Calculated properties

compound	symmetry	functional	result
TiAg2	P-3m1	optB86b-vdW	formation energy from the elements 0.1 eV atom⁻¹
Ge1 O6 Si1 Sn1 (101̄2) surface	P312	DFT-r2SCAN	E_surf 1.6 J/m^2
TlBiTi2O6	R3m	DFT-r2SCAN	magnetic moment 0.0 Bohr magnetons per atom
Mg1 N4 Ti3	R3̄m	DFT-r2SCAN	V/N 10 Å3/atom